Computed values

r²SCAN + SOC gives Fr3RhF6 (Fm-3m) a valence split off energy of 0.24 eV, a valence spin splitting of 0.00 meV, a valence spin splitting coefficient α of 0.00 eV Å, a conduction spin splitting of 0.00 meV and a conduction spin splitting coefficient α of 0.00 eV Å.